{"compound": "CsMn(SCN)3", "space_group": "P2_1/c", "system": "neutral N vacancy (VN), 4e site (0.28, 0.59, 0.47), under N-rich conditions", "method": "r²SCAN", "energy of formation with atoms fixed at their unrelaxed positions [eV]": 3.96, "ΔM_tot [μB]": 3}
{"compound": "KLiWO4·H2O", "space_group": "Pbca", "system": "neutral O vacancy (VO), O-rich growth conditions, 8c site at fractional coordinates (0.14, 0.61, 0.45)", "method": "r²SCAN", "energy of formation with atoms fixed at their unrelaxed positions [eV]": 6.51, "ΔM_tot [μB]": 0.0}
{"compound": "MgO2", "space_group": "Pa-3", "system": "neutral Mg vacancy, Mg-rich", "method": "r²SCAN", "energy of formation with atoms fixed at their unrelaxed positions [eV]": 9.20, "ΔM_tot [μB]": 2}
{"compound": "HgBeTe2", "space_group": "I-42d", "system": "neutral Hg vacancy (VHg), Hg-rich regime", "method": "r²SCAN+rVV10", "energy of formation with atoms fixed at their unrelaxed positions [eV]": 2.11, "ΔM_tot [μB]": 0.0}
{"compound": "ordered Hf0.5Zr0.5O2", "space_group": "P-4m2", "system": "neutral O vacancy (VO), 2g position, fractional coordinates 0, 0.5, 0.7, O-rich chemical potential", "method": "r²SCAN", "energy of formation with atoms fixed at their unrelaxed positions [eV]": 6.47, "ΔM_tot [μB]": 0.0}
{"compound": "Ba3In(BO3)3", "space_group": "R-3", "system": "neutral Ba vacancy (VBa), Ba-rich regime", "method": "r²SCAN", "energy of formation with atoms fixed at their unrelaxed positions [eV]": 10.41, "ΔM_tot [μB]": 2}
{"compound": "Sr2CaZn", "space_group": "P4/mmm", "system": "neutral Sr vacancy (VSr), Sr-rich regime", "method": "r²SCAN", "energy of formation with atoms fixed at their unrelaxed positions [eV]": 1.79}
{"compound": "MoNiP8", "space_group": "P-31c", "system": "neutral Mo vacancy (VMo), Mo-rich regime", "method": "r²SCAN", "energy of formation with atoms fixed at their unrelaxed positions [eV]": 3.47, "ΔM_tot [μB]": 0.0}
{"compound": "SrNi2P2", "space_group": "I4/mmm", "system": "neutral Sr vacancy (VSr), Sr-rich regime", "method": "r²SCAN", "energy of formation with atoms fixed at their unrelaxed positions [eV]": 3.54, "ΔM_tot [μB]": 0.0}
{"compound": "YAl3N4", "space_group": "Cm", "system": "neutral N vacancy (VN), Wyckoff position 2a at (0.57, 0, 0.27), N-rich limit", "method": "r²SCAN", "energy of formation with atoms fixed at their unrelaxed positions [eV]": 4.20, "ΔM_tot [μB]": 1}
{"compound": "Ba2WO5", "space_group": "Pnma", "system": "neutral W vacancy (VW), W-rich regime", "method": "r²SCAN", "energy of formation with atoms fixed at their unrelaxed positions [eV]": 18.91, "ΔM_tot [μB]": 0.0}
{"compound": "Dy2Pd2Pb", "space_group": "P4/mbm", "system": "neutral Pd vacancy (VPd), Pd-rich regime", "method": "r²SCAN", "energy of formation with atoms fixed at their unrelaxed positions [eV]": 1.69, "ΔM_tot (excluding 4f moments) [μB]": 0.0}
{"compound": "V2GeC", "space_group": "P63/mmc", "system": "neutral V vacancy, V-rich", "method": "r²SCAN", "energy of formation with atoms fixed at their unrelaxed positions [eV]": 3.17, "ΔM_tot [μB]": 0.0}
{"compound": "tetragonal lead(II) titanate", "space_group": "P4mm", "system": "neutral Pb vacancy (VPb), Pb-rich regime", "method": "r²SCAN", "energy of formation with atoms fixed at their unrelaxed positions [eV]": 5.17, "ΔM_tot [μB]": 0.0}
{"compound": "Sc2Se2S", "space_group": "C2/m", "system": "neutral Sc vacancy (VSc), 2d position, fractional coordinates 0, 0.5, 0.5, Sc-rich chemical potential", "method": "r²SCAN", "energy of formation with atoms fixed at their unrelaxed positions [eV]": 8.07}
{"compound": "Ca3Ga4O9", "space_group": "Cmm2", "system": "neutral O vacancy, site 4d at 0.1 0 0.34, O-rich", "method": "r²SCAN", "energy of formation with atoms fixed at their unrelaxed positions [eV]": 5.03, "ΔM_tot [μB]": 0.0}
{"compound": "ordered Hg0.5Cd0.5Se", "space_group": "Pmn2_1", "system": "neutral Hg vacancy (VHg), Hg-rich regime", "method": "r²SCAN+rVV10", "energy of formation with atoms fixed at their unrelaxed positions [eV]": 2.69, "ΔM_tot [μB]": 0.0}
{"compound": "ordered Cd0.25Zn0.75Se", "space_group": "P-43m", "system": "neutral Se vacancy (VSe), Se-rich regime", "method": "r²SCAN", "energy of formation with atoms fixed at their unrelaxed positions [eV]": 4.34, "ΔM_tot [μB]": 0.0}
{"compound": "LaRuSi", "space_group": "P4/nmm", "system": "neutral Ru vacancy (VRu), Ru-rich regime", "method": "r²SCAN", "energy of formation with atoms fixed at their unrelaxed positions [eV]": 2.52, "ΔM_tot [μB]": 0.0}
{"compound": "rock-salt magnesium monosulfide", "space_group": "Fm-3m", "system": "neutral S vacancy (VS), S-rich regime", "method": "r²SCAN", "energy of formation with atoms fixed at their unrelaxed positions [eV]": 4.87, "ΔM_tot [μB]": 0.0}
{"compound": "GaAlO3", "space_group": "R32", "system": "neutral Al vacancy (VAl), Al-rich regime", "method": "r²SCAN", "energy of formation with atoms fixed at their unrelaxed positions [eV]": 14.28, "ΔM_tot [μB]": 3}
{"compound": "BaZnP2O7 (barium zinc diphosphate)", "space_group": "P-1", "system": "neutral Ba vacancy (VBa), Ba-rich regime", "method": "r²SCAN", "energy of formation with atoms fixed at their unrelaxed positions [eV]": 12.60, "ΔM_tot [μB]": 2}
{"compound": "Ca2Ga2O5", "space_group": "Ima2", "system": "neutral Ca vacancy, Ca-rich", "method": "r²SCAN", "energy of formation with atoms fixed at their unrelaxed positions [eV]": 10.24}
{"compound": "stannite-type Cu2CdSiTe4", "system": "neutral Te vacancy (VTe), Te-rich regime", "method": "r²SCAN+rVV10", "energy of formation with atoms fixed at their unrelaxed positions [eV]": 3.44, "ΔM_tot [μB]": 0.0}